Simulation summary

[PET-OMat-S+D3(BJ) (machine-learned potential)] Ge₃Si (No. 11), (1 0 0) face, 13.7 Å film, hydrogen-capped: surface energy relative to the bulk and H2 molecules = 0.403 J/m²
[r²SCAN+SOC] Sn₂GeSi (No. 164), (101̄0) face, 14.6 Å film, hydrogen-capped (remark: doubtful: it includes the strain energy of another functional's geometry): surface energy relative to the bulk and H2 molecules = 0.041 J/m²
[vdW-DF2] SnSiGe2 (Pmc21), (010) surface, 14.2 Å film, hydrogen-capped (remark: doubtful: it includes the strain energy of another functional's geometry): surface energy relative to the bulk and H2 molecules = 0.370 J/m²
[DFT (LDA)] SnGe (No. 186), (101̄0) face, 7.5 Å film, hydrogen-capped (remark: doubtful: it includes the strain energy of another functional's geometry): surface energy relative to the bulk and H2 molecules = 0.333 J/m²
[DFT-r2SCAN] Ge₃Si₂C (No. 119), (1 0 0) face, 5.5 Å film, hydrogen-capped: surface energy relative to the bulk and H2 molecules = -0.176 J/m²
[SCAN] GeSi₅ (No. 155), (101̄1) face, 11.1 Å film, hydrogen-capped (remark: doubtful: it includes the strain energy of another functional's geometry): surface energy relative to the bulk and H2 molecules = 0.281 J/m²
[r²SCAN+rVV10+SOC] Ge₄Si (No. 141), (1 0 1) face, 11.8 Å film, hydrogen-capped (remark: doubtful: it includes the strain energy of another functional's geometry): surface energy relative to the bulk and H2 molecules = 0.408 J/m²
[DFT (LDA)] SnGe₃ (No. 25), (0 1 0) face, 13.7 Å film, hydrogen-capped (remark: doubtful: it includes the strain energy of another functional's geometry): surface energy relative to the bulk and H2 molecules = 0.207 J/m²
[DFT-HSE06] Sn2GeSi2 (C2/m), (100) surface, 10.4 Å film, hydrogen-capped (remark: doubtful: it includes the strain energy of another functional's geometry): surface energy relative to the bulk and H2 molecules = 0.293 J/m²
[DFT-PBEsol] SiSn (Pnnm), (110) surface, 9.8 Å film, hydrogen-capped: surface energy relative to the bulk and H2 molecules = 0.453 J/m²
[DFT (LDA)] SnGe₅ (No. 11), (0 1 0) face, 8.2 Å film, hydrogen-capped (remark: doubtful: it includes the strain energy of another functional's geometry): surface energy relative to the bulk and H2 molecules = 0.305 J/m²
[r²SCAN+D3(BJ)+SOC] SnGe₂ (No. 141), (0 0 1) face, 9.0 Å film, hydrogen-capped (remark: doubtful: it includes the strain energy of another functional's geometry): surface energy relative to the bulk and H2 molecules = 0.571 J/m²
[rev-vdW-DF2] Ge5Si (P-62m), (10-11) surface, 8.8 Å film, hydrogen-capped (remark: doubtful: it includes the strain energy of another functional's geometry): surface energy relative to the bulk and H2 molecules = 0.535 J/m²
[DFT-PBEsol] silicon (No. 11), (1 0 0) face, 14.2 Å film, hydrogen-capped: surface energy relative to the bulk and H2 molecules = 0.140 J/m²
[DFT-PBEsol] Sn3GeSi2 (Cm), (010) surface, 4.2 Å film, hydrogen-capped: surface energy relative to the bulk and H2 molecules = 0.298 J/m²
[DFT-HSE06] alpha-Sn (Fd-3m), (311) surface, 5.9 Å film, hydrogen-capped (remark: doubtful: it includes the strain energy of another functional's geometry): surface energy relative to the bulk and H2 molecules = 0.542 J/m²